Calculated properties

Task: estimate the DFT-r2SCAN result for VCrH2 (No. 12).
Answer: shear modulus 63 GPa and Young's modulus 155 GPa

Task: estimate the r²SCAN+rVV10 result for Cs2AuICl6 (P21/c).
Answer: shear modulus 4 GPa and Young's modulus 11 GPa

Task: estimate the DFT-r2SCAN result for LuC (No. 225).
Answer: shear modulus 89 GPa and Young's modulus 221 GPa

Task: estimate the DFT-PBE result for Ni3SeS (No. 146).
Answer: shear modulus 51 GPa and Young's modulus 132 GPa